crystal, symmetry, case, functional, remark, result
CsRb3Au4O4, Imm2, -, DFT-HSE06, -, heat of formation -0.80 eV/atom
C1 F3 Sc3, No. 148, -, r²SCAN+D3(BJ)-ATM, -, heat of formation -2.74 eV/atom
Cl6 K1 Re1, No. 225, -, TM, -, electronic density of states near the Fermi level (within about 0.4 eV) 0.512 states/eV per atom; spin polarization around the Fermi energy 99.54 %; maximum atom-resolved spin moment 1.525 μ_B
Hf2SnGeO8, Pmmm, "neutral Hf vacancy (site 2 of 3), 24-atom cell", TPSS, -, net spin magnetic moment per cell 3.95 μ_B; maximum atom-resolved spin moment 0.502 μ_B
Mo2 O8 W1, -, "neutral antisite W on the Mo sublattice (WMo) in a sheet, simulation box of 33 atoms", AM05, doubtful, electron work function 5.57 eV
La2Sc, R32, -, DFT (LDA), -, electronic density of states near the Fermi level (within about 0.2 eV) 1.562 states/eV per atom
(110) Au1 Pd4 Sn1 surface, No. 12, thickness t = 14.2 Å, DFT-HSE06, doubtful: it includes the strain energy of another functional's geometry, specific surface energy 1.40 J/m2
Pt5Sn2, P4/mmm, -, SG4, -, electronic density of states near the Fermi level (within about 0.4 eV) 0.272 states/eV per atom
(110) Co3 Ni2 Pd1 surface, No. 123, thickness t = 3.5 Å, PBEsol+DMFT, -, largest paramagnetic-state d-shell local moment at long times 1.794 μ_B; max. instantaneous d moment 1.938 μ_B
Co2Pt3, I4/mmm, -, DFT-PBEsol, without LO-TO splitting, highest Γ-point phonon frequency 262 1/cm
Heusler Ni₂CuSb, -, -, r²SCAN+rVV10, -, average volume per atom 12.8 Å3/atom
Cd2 Mn1 O6 Sb1, No. 12, "Hg on the Cd site (HgCd), 1/8 substitution", r²SCAN+rVV10, not the ground state, substitutional energy 2.04 eV
Cu1 Ga1 Hg2 Se4, No. 121, "Cd on the Hg site (CdHg), 1/8 substitution", DFT-HSE06, doubtful: it includes the strain energy of another functional's geometry, substitutional energy -0.91 eV
Se6 Ta1 Te2 W3, No. 187, "neutral Te vacancy (VTe), 36-atom supercell, elemental reference states", TM, doubtful: it includes the strain energy of another functional's geometry, formation energy E_f 2.75 eV
Ba5Mg4Ga, P4/mmm, "(110) surface, 8.8 Å film", DFT-PBEsol, -, specific surface energy 0.48 J/m2
C1 Ge3 Si4, No. 25, "N on the C site (NC), 1/4 substitution", r²SCAN+D3(BJ), doubtful: it includes the strain energy of another functional's geometry, substitutional energy -1.26 eV
(010) Mo1 Pd1 Pt1 surface, No. 44, thickness t = 9.8 Å, DFT-PBEsol, -, electron work function 4.88 eV
Al1 Co2 Cu2, No. 139, -, BEEF-vdW, -, computed energy gap 0.00 eV
Ge2 In1 Sr5, No. 69, "neutral Sr vacancy (VSr) (14-fold site), simulation box of 32 atoms", rev-vdW-DF2, -, electronic density of states near the Fermi level (within about 0.4 eV) 0.829 states/eV per atom
(001) O4 Rb1 Re1 surface, No. 88, thickness t = 6.5 Å, DFT-PBEsol, -, specific surface energy 0.14 J/m2
ordered GaSe₀.₆₂₅S₀.₃₇₅, No. 156, -, HSE06+D3(BJ), -, computed largest energy gap near the Fermi level 1.987 eV; computed HOMO-LUMO energy gap ΔEHL 1.987 eV
Nb5 Pt1 Ru6, No. 71, -, DFT-PBEsol, -, average volume per atom 15.3 Å3/atom
C1 Hf2 Mo4 N5, No. 5, "neutral antisite C on the N sublattice (CN) (site 2 of 3), simulation box of 36 atoms", HISS, -, electronic density of states near the Fermi level (within about 0.4 eV) 0.263 states/eV per atom
(100) Ni1 Ti2 Zn5 surface, No. 139, thickness t = 7.7 Å, DFT-HSE06, doubtful, magnetization M 0.34 μ_B/atom